DFT results

With r2SCAN on HSE06 geometries, we obtain for the Ni_{Si} defect in β-silicon carbide (3C polytype, charge +1, spin 1/2, about C3v symmetry, nucleus: Ni with 4 C at 1.92 to 1.93 Å, part of the defect and with the most spin) (remark: transition-metal guests' couplings missed their lab check; much of the isotropic part may be the PAW potential's error; the orbital term is left out, and may be large) a Fermi contact term for ⁶¹Ni of 27.2 MHz.